{"compound": "rocksalt lithium bromide", "space_group": "Fm-3m, cubic", "measured": "bulk modulus 23.8 GPa (NaCl structure, 298 K, adiabatic)", "method": "PBE", "bulk modulus K [GPa]": 26}
{"compound": "CsRb2AuGe4", "space_group": "Pmmn, orthorhombic", "method": "r2SCAN+rVV10", "bulk modulus K [GPa]": 22}
{"compound": "Zr3Bi", "space_group": "I-4, tetragonal", "method": "r2SCAN", "bulk modulus K [GPa]": 101}
{"compound": "NaCl-type holmium monosulfide", "method": "PBE", "bulk modulus K [GPa]": 100}
{"compound": "Cr5MnB4", "space_group": "P4/m, tetragonal", "method": "PBE", "bulk modulus K [GPa]": 284}
{"compound": "TiNbRu2", "space_group": "P4/mmm", "method": "PBE", "bulk modulus K [GPa]": 225}
{"compound": "Li2CuGe", "space_group": "F-43m", "method": "r2SCAN", "bulk modulus K [GPa]": 68}
{"compound": "ScRhB4", "space_group": "Cmmm", "method": "PBE", "bulk modulus K [GPa]": 227}